Simulation summary

compound	space group	system	functional	result
WSi2 (tungsten disilicide)	I4/mmm, #139	sulfur in an interstitial position, lowest-energy site, S coordinated by 6 Si and 2 W	r2SCAN meta-GGA	nearest S–Si separation 2.11 Å; nearest S–W separation 2.19 Å; distance from S to the nearest ideal Si lattice site 1.67 Å
TaSi2 (tantalum disilicide)	P6222, #180	sulfur hopping between interstitial positions, in its equilibrium configuration S kicks out a host Si and occupies its site, at the rate-limiting transition state for 3D diffusion, S coordinated by 4 Si and 2 Ta, host Si displaced off-lattice	r2SCAN meta-GGA	nearest S–Si separation 2.03 Å; nearest S–Ta separation 2.33 Å; S–vacancy distance (vacancy on the nearest ideal Si site) 1.33 Å